We ran r2SCAN+U on Mn3B7O13F in R3c (at 300 K) and found that its lattice thermal conductivity is 9.4 W/(m K), its isotopically pure lattice thermal conductivity is 9.4 W/(m K), its lattice thermal conductivity in 100 nm grains is 4.9 W/(m K), its lattice thermal diffusivity is 4.0 mm²/s, its isochoric heat capacity is 2.36 MJ/(m³ K) and its heat capacity weighted anharmonic linewidth percent of frequency is 0.88.